According to HSE06 at r2SCAN's lattice, aluminum replacing germanium paired with hydrogen in an interstitial position (Al_Ge–H_i) in α-quartz germanium(IV) oxide (charge 0, C1 symmetry) has a bond length H-O (at the defect) of 0.979 Å, a distance H···O (to the nearest acceptor that the defect's H faces) of 2.102 Å and a mean distance from Al to 3 O neighbours (for the defect's Al) of 1.714 Å. At the r2SCAN meta-GGA level, Na on Sr's site next to interstitial H in tetragonal SrTiO3 (I4/mcm) (charge 0, C1 but nearly Cs symmetry) (remark: the perfect host has unstable modes in r2SCAN) shows a bond length H-O (at the defect) of 0.964 Å, a distance H···O (to the nearest acceptor that the defect's H faces) of 2.238 Å and a net spin moment of 0 μB.